Simulation summary

At the r2SCAN level, a Zn atom (bonded to 4 O; 3.52 Å from the defect) at interstitial H (charge -1; as H on metal; nearest metals Zn at 1.6 Å, In at 1.9 Å, Zn at 2.9 Å, In at 3.1 Å and Ga at 3.2 Å) in a-InGaZnO$_4$ (cooling rate 270 K/ps) (remark: not checked against measurements; a learned potential made the glass; usually not the lowest form at this charge; without the cell's charged background, about 0.2 eV higher per unit of positive charge; with the core hole its sign may differ) shows an initial-state Zn 1s binding-energy shift (relative to its element's mean in the defect-free film) of 0.06 eV and an initial-state Zn 1s binding-energy shift (relative to the same atom without the defect) of -0.08 eV.